First-principles data

Task: estimate the r2SCAN+U result for TiTa2O6 in P42/mnm.
Answer: rate of change of the top mode's frequency with pressure 2.8 cm-1/GPa, mode Grüneisen parameter γ of the highest optical phonon 0.67, smallest Gruneisen parameter of phonon modes at 50 cm-1 and above -5.4 and bulk modulus 199 GPa